| Compound | Space group | Case | Method | Remark | Result |
|---|---|---|---|---|---|
| alpha-SnO | - | Cr-on-Sn substitution (Cr<sub>Sn</sub>), with the pure elements as reservoirs | r²SCAN+rVV10 with HSE06 band edges | an unsure finite-size correction; not checked against measurements | midgap formation energy -0.44 eV; stable charge state q at midgap E<sub>F</sub> 0.00 e |
| monoclinic HfO<sub>2</sub> | - | P-on-Hf substitution (P<sub>Hf</sub>), with the pure elements as reservoirs | r²SCAN with HSE06 band edges | not checked against measurements | midgap formation energy 7.04 eV; stable charge state q at midgap E<sub>F</sub> 1 e |
| GaAl<sub>7</sub>N<sub>8</sub> | Cm | Mo-on-Ga substitution (Mo<sub>Ga</sub>), an ordered alloy, with the pure elements as reservoirs | rev-vdW-DF2 with HSE06 band edges | not checked against measurements | midgap formation energy 2.88 eV; stable charge state q at midgap E<sub>F</sub> 1 e |
| HfZrO4 | Cmmm | In on Hf's site, with the pure elements as reservoirs | r²SCAN with HSE06 band edges | not checked against measurements | midgap formation energy 6.06 eV; stable charge state q at midgap E<sub>F</sub> -1 e |
| α-Si<sub>3</sub>N<sub>4</sub> | P31c | Pt at an interstitial site (Pt<sub>i</sub>), with the pure elements as reservoirs | r²SCAN with HSE06 band edges | a lower state may be missing; not checked against measurements | midgap formation energy 4.36 eV; stable charge state q at midgap E<sub>F</sub> 0.00 e |
| alpha-quartz GeO<sub>2</sub> | P3<sub>1</sub>21 | B at an interstitial site (B<sub>i</sub>), with the pure elements as reservoirs | HSE | a lower state may be missing; not converged with the cell's size; not checked against measurements | midgap formation energy -1.12 eV; stable charge state q at midgap E<sub>F</sub> 1 e; energy of formation for net charge +1 with the electron chemical potential at the VBM -4.05 eV |
| alpha-quartz SiO2 | P3221 | Y on Si's site, with the pure elements as reservoirs | r²SCAN with HSE06 band edges | not converged with the cell's size; not checked against measurements | midgap formation energy 0.88 eV; stable charge state q at midgap E<sub>F</sub> -1 e |
| rhombohedral YOF | R-3m | B at an interstitial site (B<sub>i</sub>), with the pure elements as reservoirs | r²SCAN with HSE06 band edges | a lower state may be missing; an unsure finite-size correction; not checked against measurements | midgap formation energy 2.00 eV; stable charge state q at midgap E<sub>F</sub> 3 e |
| zinc-blende GaSb | F-43m | Mn on Ga's site, with the pure elements as reservoirs | HSE | an unsure finite-size correction; a hybrid suits this metal reservoir poorly; not checked against measurements | midgap formation energy -0.06 eV; stable charge state q at midgap E<sub>F</sub> -1 e; energy of formation for net charge 0 with the electron chemical potential at the VBM 0.29 eV; energy of formation for net charge -1 with the electron chemical potential at the VBM 0.39 eV |
| α-GeTe | R3m | Gd on Ge's site, with the pure elements as reservoirs | HSE | the guest's 4f shell is frozen; not checked against measurements | midgap formation energy -2.99 eV; stable charge state q at midgap E<sub>F</sub> 1 e; energy of formation for net charge +1 with the electron chemical potential at the VBM -3.35 eV |
| zinc-blende AlAs | F-43m | S on As's site, with the pure elements as reservoirs | rev-vdW-DF2 with HSE06 band edges | not checked against measurements | midgap formation energy -0.66 eV; stable charge state q at midgap E<sub>F</sub> 1 e |
| AlSb | F-43m | Mg at an interstitial site (Mg<sub>i</sub>), with the pure elements as reservoirs | HSE | a lower state may be missing; not checked against measurements | midgap formation energy 1.56 eV; stable charge state q at midgap E<sub>F</sub> 2 e; energy of formation for net charge +2 with the electron chemical potential at the VBM -0.20 eV |
| zinc-blende GeSi | F-43m | Fe at an interstitial site (Fe<sub>i</sub>), with the pure elements as reservoirs | rev-vdW-DF2 with HSE06 band edges | a lower state may be missing; not checked against measurements | midgap formation energy 1.81 eV; stable charge state q at midgap E<sub>F</sub> 0.00 e |
| cubic BAs | F-43m | Be-on-B substitution (Be<sub>B</sub>), with the pure elements as reservoirs | rev-vdW-DF2 with HSE06 band edges | not checked against measurements | midgap formation energy -0.14 eV; stable charge state q at midgap E<sub>F</sub> -1 e |
| ZB GaAs | - | Pb-on-Ga substitution (Pb<sub>Ga</sub>), with the pure elements as reservoirs | r²SCAN with HSE06 band edges | not checked against measurements | midgap formation energy 1.69 eV; stable charge state q at midgap E<sub>F</sub> 1 e |
| YAl3N4 | Cm | Co on Al's site, an ordered alloy, on the 2a site with 4 N neighbours at a mean 1.96 Å, with the pure elements as reservoirs | r²SCAN with HSE06 band edges | not checked against measurements | midgap formation energy 3.89 eV; stable charge state q at midgap E<sub>F</sub> -1 e |
| Si<sub>2</sub>ON<sub>2</sub> | Cmc2<sub>1</sub> | F-on-O substitution (F<sub>O</sub>), with the pure elements as reservoirs | r²SCAN with HSE06 band edges | not checked against measurements | midgap formation energy 1.83 eV; stable charge state q at midgap E<sub>F</sub> 1 e |
| zinc blende InAs | - | substitutional bromine impurity at the arsenic site, with the pure elements as reservoirs | r²SCAN+rVV10 with HSE06 band edges | not checked against measurements | midgap formation energy -0.40 eV; stable charge state q at midgap E<sub>F</sub> 2 e |
| tetragonal PbTiO<sub>3</sub> | P4mm | Ni-on-Pb substitution (Ni<sub>Pb</sub>), with the pure elements as reservoirs | rev-vdW-DF2 with HSE06 band edges | not checked against measurements | midgap formation energy 1.40 eV; stable charge state q at midgap E<sub>F</sub> 0.00 e |
| 4H-SiC | P63mc | K on Si's site, on the 2a site with 4 C neighbours at a mean 1.88 Å, with the pure elements as reservoirs | HSE | not checked against measurements | midgap formation energy 10.04 eV; stable charge state q at midgap E<sub>F</sub> -1 e; energy of formation for net charge +1 with the electron chemical potential at the VBM 8.91 eV; energy of formation for net charge 0 with the electron chemical potential at the VBM 10.07 eV; energy of formation for net charge -1 with the electron chemical potential at the VBM 11.61 eV; energy of formation for net charge -2 with the electron chemical potential at the VBM 13.73 eV |
| LiNbO3-type LiTaO<sub>3</sub> | - | Ru-on-Li substitution (Ru<sub>Li</sub>), with the pure elements as reservoirs | rev-vdW-DF2 with HSE06 band edges | not checked against measurements | midgap formation energy 3.72 eV; stable charge state q at midgap E<sub>F</sub> 2 e |
| paratellurite (TeO<sub>2</sub>) | - | As-on-Te substitution (As<sub>Te</sub>), with the pure elements as reservoirs | HSE | not checked against measurements | midgap formation energy -0.28 eV; stable charge state q at midgap E<sub>F</sub> -1 e; energy of formation for net charge +1 with the electron chemical potential at the VBM -1.03 eV; energy of formation for net charge -1 with the electron chemical potential at the VBM 1.82 eV |
| zinc-blende InP | - | Cl-on-P substitution (Cl<sub>P</sub>), with the pure elements as reservoirs | rev-vdW-DF2 with HSE06 band edges | not checked against measurements | midgap formation energy -0.29 eV; stable charge state q at midgap E<sub>F</sub> 2 e |
| wurtzite AlN | - | Co at an interstitial site (Co<sub>i</sub>), with the pure elements as reservoirs | r²SCAN with HSE06 band edges | a lower state may be missing; not checked against measurements | midgap formation energy 5.04 eV; stable charge state q at midgap E<sub>F</sub> 1 e |
| GeSi<sub>3</sub> | P-4m2 | Sr-on-Ge substitution (Sr<sub>Ge</sub>), an ordered alloy, with the pure elements as reservoirs | rev-vdW-DF2 with HSE06 band edges | not converged with the cell's size; not checked against measurements | midgap formation energy 2.75 eV; stable charge state q at midgap E<sub>F</sub> 0.00 e |
| zinc-blende InSb | F-43m | Ru on In's site, with the pure elements as reservoirs | rev-vdW-DF2 with HSE06 band edges | an unsure finite-size correction; not checked against measurements | midgap formation energy 1.76 eV; stable charge state q at midgap E<sub>F</sub> 1 e |
| Al7BN8 | Cm | Ge on B's site, an ordered alloy, with the pure elements as reservoirs | r²SCAN with HSE06 band edges | not checked against measurements | midgap formation energy 0.24 eV; stable charge state q at midgap E<sub>F</sub> 1 e |
| wurtzite ZnO | P63mc | La on Zn's site, with the pure elements as reservoirs | r²SCAN with HSE06 band edges | not converged with the cell's size; not checked against measurements | midgap formation energy -4.30 eV; stable charge state q at midgap E<sub>F</sub> 1 e |
| rhombohedral MoS<sub>2</sub> | - | C at an interstitial site (C<sub>i</sub>), with the pure elements as reservoirs | rev-vdW-DF2 with HSE06 band edges | a lower state may be missing; not checked against measurements | midgap formation energy 3.75 eV; stable charge state q at midgap E<sub>F</sub> 0.00 e |
| YAG (Y<sub>3</sub>Al<sub>5</sub>O<sub>12</sub>) | Ia-3d | B at an interstitial site (B<sub>i</sub>), with the pure elements as reservoirs | HSE | a lower state may be missing; not checked against measurements | midgap formation energy 1.00 eV; stable charge state q at midgap E<sub>F</sub> 3 e; energy of formation for net charge +3 with the electron chemical potential at the VBM -8.44 eV; energy of formation for net charge +1 with the electron chemical potential at the VBM 0.79 eV; energy of formation for net charge 0 with the electron chemical potential at the VBM 6.18 eV; energy of formation for net charge -1 with the electron chemical potential at the VBM 11.79 eV |
| inverse spinel Zn<sub>2</sub>SnO<sub>4</sub> | P4<sub>1</sub>22 | Br-on-O substitution (Br<sub>O</sub>), on the 8d site with 3 Zn + 1 Sn neighbours at a mean 2.04 Å, with the pure elements as reservoirs | HSE | not checked against measurements | midgap formation energy 2.13 eV; stable charge state q at midgap E<sub>F</sub> 1 e; energy of formation for net charge +1 with the electron chemical potential at the VBM 0.47 eV |
| MgZn<sub>7</sub>Se<sub>8</sub> | F-43m | Zr-on-Mg substitution (Zr<sub>Mg</sub>), an ordered alloy, with the pure elements as reservoirs | HSE | a hybrid suits this metal reservoir poorly; not checked against measurements | midgap formation energy 0.94 eV; stable charge state q at midgap E<sub>F</sub> 2 e; energy of formation for net charge +2 with the electron chemical potential at the VBM -1.56 eV; energy of formation for net charge +1 with the electron chemical potential at the VBM -0.13 eV; energy of formation for net charge 0 with the electron chemical potential at the VBM 2.24 eV |